Calculated properties

reaction Ru(dmbd)(CO)* → Ru(dmbd)* + CO* on Ru(10-15), dmbd: 2,3-dimethylbutadiene by optB88-vdW//rev-vdW-DF2 (remark: this method puts whole depositions too far uphill) → reaction energy relative to isolated adsorbed species, without coadsorbate interactions -0.08 eV
hexagonal CaCdSn [P-62m, hexagonal], relaxed using the r2SCAN functional by r²SCAN + Boltzmann transport with a constant mean free path (remark: not checked against measurements) → three-axis average of the transverse orbital MR at a field-mean free path product of 100 T nm 3.8 %, three-axis average of the transverse orbital MR at a field-mean free path product of 1000 T nm 140 %, ordinary (orbital) longitudinal magnetoresistance averaged over three axes at a field–mean-free-path product of 100 T nm 1.2 %, ordinary (orbital) longitudinal magnetoresistance averaged over three axes at a field–mean-free-path product of 1000 T nm 21 %
low-density amorphous InGaZnO4 (4.75 g/cm³), O atom (bonded to 2 In and 1 Zn at 1.98 to 2.12 Å), no defects, quench #3 by r²SCAN with semicore states (remark: such values missed their lab check; a learned potential made the glass) → ¹⁷O quadrupole coupling C_Q (eQV_zz/h) -3.10 MHz
single tungsten solute atom on a substitutional site 2.2 Å below the (111) surface of iridium by RPBE on rescaled rev-vdW-DF2 geometries (remark: the same calculation in rev-vdW-DF2 missed its lab check on pure metals) → substitution energy E_sub (W on the Ir site, elemental solid reference states) -1.74 eV, impurity segregation energy, E(this site) − E(same site type 4.4 Å deep) -0.49 eV